- LiHSeO3 in P2_12_12_1: DFT-r2SCAN mean phonon frequency (Li) 407 cm-1, mean phonon frequency (H) 1619 cm-1, mean phonon frequency (Se) 241 cm-1, mean phonon frequency (O) 423 cm-1
- wurtzite BeSe, electrons: HSE06 with spin–orbit coupling highest power factor over relaxation time (with a coefficient of at least 100 microvolt per K, 300 K) 46 ×10¹⁰ W/(m K² s)
- monazite-type BiPO4 in P2_1/c, electrons: r2SCAN with spin–orbit coupling Seebeck coefficient at 300 K (doping 1e+18 per cm³) -590 μV/K, Seebeck coefficient at 300 K (doping 1e+19 per cm³) -393 μV/K, Seebeck coefficient at 300 K (doping 1e+20 per cm³) -205 μV/K, Seebeck coefficient at 300 K (doping 1e+21 per cm³) -70 μV/K
- Ho3CuSiS7 in P6_3: DFT-r2SCAN rms displacement at 298 K (S, c) 0.088 Å, rms displacement at 298 K (S, perpendicular to c) 0.083 Å
- AgIn5Se4S4 in P-42m: r2SCAN+rVV10 rms displacement along one axis at 298 K (Ag) 0.186 Å, rms displacement along one axis at 298 K (In) 0.122 Å, rms displacement along one axis at 298 K (Se) 0.132 Å, rms displacement along one axis at 298 K (S) 0.118 Å
- Ba3SrGe2O8 in P-3m1, holes: r2SCAN with spin–orbit coupling (remark: The holes are so heavy that they may hop rather than move in bands, which the calculation assumes) highest power factor over relaxation time (300 K) 12 ×10¹⁰ W/(m K² s), highest power factor over relaxation time (600 K) 19 ×10¹⁰ W/(m K² s), highest power factor over relaxation time (900 K) 22 ×10¹⁰ W/(m K² s)
- double perovskite Sr2ErRuO6: DFT-r2SCAN (remark: without LO-TO splitting) highest zone-center phonon frequency 770 cm-1
- Au3F8 in P2_1/c: r2SCAN+rVV10 and HSE06 strongest infrared line 581 cm-1, strongest infrared line's intensity 511 km/mol, total infrared intensity 1821 km/mol, highest polar longitudinal frequency 635 cm-1
- Ag2CdSnTe3S in Cm: r2SCAN+rVV10 rms displacement at 298 K (Sn, a) 0.129 Å, rms displacement at 298 K (Sn, b) 0.122 Å, rms displacement at 298 K (Sn, c) 0.129 Å, rms displacement at 298 K (Te, a) 0.164 Å, rms displacement at 298 K (Te, b) 0.141 Å, rms displacement at 298 K (Te, c) 0.152 Å
- WO3 in Im-3, holes: HSE06 with spin–orbit coupling Seebeck coefficient at 900 K (doping 1e+18 per cm³) 902 μV/K, Seebeck coefficient at 900 K (doping 1e+19 per cm³) 704 μV/K, Seebeck coefficient at 900 K (doping 1e+20 per cm³) 505 μV/K, Seebeck coefficient at 900 K (doping 1e+21 per cm³) 306 μV/K
- Ba2MgTeO6 in Fm-3m, electrons: r2SCAN with spin–orbit coupling Seebeck coefficient at 300 K (doping 1e+18 per cm³) -367 μV/K, Seebeck coefficient at 300 K (doping 1e+19 per cm³) -180 μV/K, Seebeck coefficient at 300 K (doping 1e+20 per cm³) -53 μV/K
- VP4 in C2/c: DFT-r2SCAN (remark: without LO-TO splitting) highest zone-center phonon frequency 508 cm-1